CdHgZn2S4 [I-42m] by GLLB-SC → calculated band gap 2.02 eV
Xe [#194], external pressure of 4.5 GPa by r2SCAN+D3(BJ) → electron effective mass 0.49 mₑ
ordered TiAuAl0.5In0.5 [#115] by PBEsol (remark: doubtful) → electron effective mass 0.57 mₑ
MoPd2 [Immm] by LDA → near-Fermi-level density of states (DOS, window half-width ≈ 0.2 eV) 0.692 states/eV per atom, ⟨vF⟩ 4.549 10⁵ m/s
Si8Ge3C3Sn2 [#6] by LDA → near-Fermi-level density of states (DOS, window half-width ≈ 0.4 eV) 0.123 states/eV per atom
Mn-Fe-Al compound Mn2FeAl [#225] by AM05 (remark: not the ground state) → net spin moment 1.76 μB/atom
ordered Cs2Se0.25S0.25Te0.5 [#10] by r2SCAN → V/N 53.8 Å^3/atom
Nb-Au compound Nb4Au3 [#191] by HSE06 → ΔEf 0.06 eV atom⁻¹
Co-Ni-Al compound CoNiAl12 [#2] by HSE06 → near-Fermi-level density of states (DOS, window half-width ≈ 0.4 eV) 0.307 states/eV per atom
aluminum hafnium niobium oxide AlHf2NbO8 [#119], under biaxial strain of -2.4% in the (001) plane, other dimensions fixed by HSE06 → calculated band gap 4.16 eV
Na2MgI4 [Cmmm] by rMGGAC → harmonic mean of the directional hole effective masses 0.905 mₑ
Sr4Hg3Ga [Pmm2] by r2SCAN → near-Fermi-level density of states (DOS, window half-width ≈ 0.2 eV) 0.858 states/eV per atom, Voigt–Reuss–Hill shear modulus 9.20 GPa, Young's modulus (Voigt–Reuss–Hill average) 25.00 GPa, Poisson's ratio (Hill) 0.358, polycrystalline P-wave velocity 2.535 km s⁻¹, polycrystalline transverse sound velocity 1.192 km s⁻¹
IrCo5Ni [Cmmm], +1% biaxial strain in the (100) plane by PBEsol → calculated band gap 0.00 eV
Cu2RhAl3 [P4/mmm] by PBEsol (remark: without LO-TO splitting) → highest phonon wavenumber at q = 0 (without LO–TO splitting) 352 1/cm
InAlPSb [P-4m2] by PET-MAD-S 1.6 (machine-learned potential) → V/N 27.3 Å^3/atom
ordered RbSr0.5Ca0.5As0.5P0.5 [#6], ε_[100] = -1.5%, uniaxial by HSE06 → V/N 36.2 Å^3/atom
strontium cobalt phosphide SrCo4P3 [#123] by BLYP → ΔEf -0.66 eV atom⁻¹
sodium silver iodide NaAgI6 [#2], ε_biax = +1.5% in the (001) plane by r2SCAN → V/N 45.0 Å^3/atom
copper gallium telluride Cu3GaTe4 [#121], constrained to the Ag3GaTe4 lattice by r2SCAN → second-order elastic constant C33 37.99 GPa, second-order elastic constant C44 20.08 GPa, Poisson's ratio (Hill) 0.227, polycrystalline P-wave velocity 2.890 km s⁻¹, polycrystalline transverse sound velocity 1.718 km s⁻¹, elastic Debye temperature θD 180.7 K
ordered Zn0.2Hg0.8S0.4Se0.6 [#44] by PET-MAD-S 1.6 (machine-learned potential) → lowest ω_opt(Γ) (< 0 if imaginary) 16.67 1/cm
silver copper aluminum telluride AgCu2AlTe4 [#121] by HSE06 → ΔEf -0.24 eV atom⁻¹
CFN [#59] by HSE06+D3 → ρ_calc 1.381 g/cc, average nearest-neighbor distance 1.188 angstrom, length of lattice vector a 4.304 angstrom, cell parameter along the b axis 4.665 angstrom, c-axis lattice parameter 5.392 angstrom, average distance from the F site to its first coordination shell 1.256 angstrom
Fe-Co-Pd-Mn compound Fe3CoPdMn [#156], external pressure of 5 GPa by HSE06 → net spin moment 2.51 μB/atom
CH3N3O2Se [#2], constrained to the CH3N3O2S lattice by r2SCAN+D3(BJ) → calculated band gap 3.83 eV